Calculated properties

* O interstitial in amorphous In-Ga-O (In:Ga = 1:5), charge q = -1, O bound to two Ga atoms at 1.86 and 1.90 Å and one In atom at 2.47 Å: r2SCAN (remark: a learned potential made the glass) Bader charge of that O -1.15 e